crystal & space group & measured & method & remark & enthalpy of formation [eV atom⁻¹] \\
\hline
MgZn4Se3Te2 & Cm & - & SCAN+rVV10 & doubtful: it includes the strain energy of another functional's geometry & -0.74 \\
CuTiGe & I4/mmm & - & TM & - & -0.55 \\
InGaAlP3 & P3m1 & - & DFT-PBEsol & - & -0.37 \\
ordered Mg0.25Zn0.75S & P-43m & - & PET-OMat-S (machine-learned potential) & - & -0.96 \\
K2CdPbO4 & P2/m & - & DFT-PBEsol & - & -1.26 \\
ordered GaP0.25As0.75 & P3m1 & - & DFT-HSE06 & doubtful: it includes the strain energy of another functional's geometry & -0.46 \\
CdPdNiIn & F-43m & - & DFT-r2SCAN & - & -0.26 \\
ScAlCO & P63mc & - & DFT (LDA) & - & -1.92 \\
FeCo2Sn4 & I4/mmm & - & BEEF-vdW & - & 0.21 \\
Ca2Ag3Au & R-3m & - & DFT-HSE06 & - & -0.34 \\
Mg2Zn3S3Se2 & R3m & - & DFT (LDA) & doubtful: it includes the strain energy of another functional's geometry & -0.98 \\
HfZr2RuN4 & I4/mmm & - & DFT-HSE06 & doubtful: it includes the strain energy of another functional's geometry & -1.27 \\
Hf2CoSn3 & Cmmm & - & DFT-r2SCAN & - & 0.00 \\
CoZnSn2O6 & R3 & - & r2SCAN+rVV10 & - & -1.68 \\
Sn3TaC & Pm-3m & - & SevenNet-l3i5 (machine-learned potential) & - & 1.30 \\
LaCoZnGa2 & I-4m2 & - & DFT-r2SCAN & - & -0.46 \\
Zr2CN & P3m1 & - & DFT-PBEsol & - & -1.46 \\
CaIn2Ga2 & P-3m1 & - & optB88-vdW & - & -0.24 \\
BaSiF6 (barium silicofluoride) & Fm-3m & BaSiF6 (R-3m): formation enthalpy -677.42 kcal/mol & DFT-PBEsol & - & -3.53 \\
TiIrCoGe & I-4m2 & - & DFT-HSE06 & - & -0.60 \\
VGe2 (vanadium digermanide) & I4/mmm & - & optB88-vdW & - & 0.04 \\
Ti2TaAl3 & Cmmm & - & DFT-HSE06 & - & -0.41 \\
Mg3ZnO4 & Pmm2 & - & MACE-MPA-0 (machine-learned potential) & - & -2.47 \\
NaZnSO4F & C2/c & - & DFT-r2SCAN & - & -1.96 \\
MgZn4SeTe4 & Imm2 & - & DFT (LDA) & doubtful: it includes the strain energy of another functional's geometry & -0.50 \\
MgSrPdAg & R3m & - & DFT-HSE06 & doubtful: it includes the strain energy of another functional's geometry & -0.49 \\
Na2YBiO4 & P2/m & - & DFT (LDA) & - & -2.24 \\
TiMoC & Cm & - & DFT-r2SCAN & - & -0.57 \\
ordered In0.875Al0.125Sb & F-43m & - & DFT (LDA) & - & -0.12 \\
WTiMo2Te8 & Pmm2 & - & DFT-HSE06 & doubtful: it includes the strain energy of another functional's geometry & -0.34 \\
NbMo2 & Fd-3m & - & DFT-HSE06 & doubtful: it includes the strain energy of another functional's geometry & 0.10 \\
thiogallate-type cadmium aluminum selenide & - & - & RPA@r2SCAN & - & -1.02 \\